Simulation summary

According to r²SCAN+rVV10, an I atom (bonded to Al of the surface) of reacted HfI4 (split into HfI3 (on Al and O) and I (on Al)) on bare α-Al2O3(0001) (coverage 0.73 per nm²) (remark: other products may be lower) has an interatomic distance of the I-Al bond (adsorbate to substrate) of 2.55 Å and a vertical offset Δz from the highest non-H atom of the pre-adsorption surface of 3.0 Å.